First-principles data

a shorted capacitor of wurtzite AlN (0001) between Au(111) electrodes, 8 cation planes thick, fcc Au strained to fit the film, abrupt single-domain model, at the interface that the polarization points away from | r2SCAN+rVV10 (remark: not checked against measurements; the electrode is strained by up to 6.6%) | areal density of contacts between nitrogen in the film and gold in the electrode: 12.0 per nm² | d_min(N_film–Au_electrode): 2.15 angstrom | mean contact distance d(N_film–Au_electrode): 2.15 angstrom